Calculated properties

La2SbSe in Fd-3m, under biaxial strain of -1.2% in the (001) plane by DFT-r2SCAN => density 6.380 g/cm³, mean distance to the nearest neighbour 3.108 Å, shortest distance from Se to its first shell of neighbours 3.086 Å, longest distance from Se to its first shell of neighbours 3.140 Å, strain normal to the (001) plane 0.317 %
AgCdMgSc3 in I4/mmm, under biaxial strain of +2% in the (110) plane by DFT-r2SCAN => lattice constant a 4.916 Å, lattice constant c 21.81 Å, density 4.786 g/cm³, mean distance to the nearest neighbour 3.026 Å, shortest distance from Sc to its first shell of neighbours 2.977 Å, longest distance from Sc to its first shell of neighbours 3.773 Å
La3O7V2 in I4/mmm by mBEEF (remark: not the ground state) => density of states within about 0.4 eV of the Fermi level 0.296 states/eV per atom, spin polarisation near the Fermi level 88.89 %
CrIr6Ru2 in C2/m by DFT-r2SCAN => shortest distance from Ru to its first shell of neighbours 2.605 Å, longest distance from Ru to its first shell of neighbours 2.731 Å
TaMnPd6 in P4/mmm, at 10 GPa by HSE12 => computed band gap 0.00 eV
Mn6NiAs2 in P-62m by SevenNet-l3i5 (machine-learned potential) => shear modulus (Hill average) 48.87 GPa, Young's modulus (Hill average) 132.4 GPa, elastic constant C11 245.4 GPa, elastic constant C12 164.3 GPa, elastic constant C13 106.8 GPa, elastic constant C33 172.7 GPa
Nb2Ta in Cmmm by DFT-PBEsol => computed band gap 0.00 eV
CdPbSe2 in P6_3mc, -1.5% strain applied along the [11-20] axis by PET-OMAD-S (machine-learned potential) => energy relative to the unstrained cell 0.623 meV/atom, uniaxial stress, positive in tension -0.439 GPa